Calculated properties

Q: What does ωB97M-V//ωB97X-D3(BJ) give for the gas-phase H-loss channel C2H5Cl⁻ → CH3CHCl⁻ + H (parent anion made up of loosely bound fragments) (parent molecule: chloroethane) (remark: not checked against measurements)?
A: The dissociation energy at 0 K is 3.76 eV.

Q: What does DFT-r2SCAN give for Cl segregant at the coincidence interface between Ir(111) and β-Si3N4(0001) (solute coverage 1 atom per 1.60 nm², 25:3 coincidence cell, 30° rotation, Si3N4 strained 3.2% and 3.2%) (remark: this method missed its lab check; an idealized interface, with no sites tried inside the Si3N4; may not be fully relaxed)?
A: The Rice-Wang change in the work of separation per solute atom (negative if embrittling) (solute on the Ir fracture surface) is -2.02 eV and the change in the work of separation per area (solute on the Ir fracture surface) is -0.20 J/m².